First-principles data

| compound | system | functional | TS distance between the H and O atoms that become bonded [Å] | TS bond length r(H–Co), shortest of 3 bonds broken in the reaction [Å] | length of the longest of 3 scissile H–Co bonds in the TS geometry [Å] | TS bond length r(O–Co), shortest of 3 bonds broken in the reaction [Å] | length of the longest of 3 scissile O–Co bonds in the TS geometry [Å] | lower bound on the imaginary frequency of the transition state [cm⁻¹] |
|---|---|---|---|---|---|---|---|---|
| Co(0001) clean surface | reaction OMe* + H* → MeOH (ligand's removal by adsorbed hydrogen; following MeOH → OMe* + H*), slab model with a 0.84 nm² lateral cell | r²SCAN+rVV10 | 1.22 | 1.89 | 3.97 | 2.15 | 2.17 | 1157 |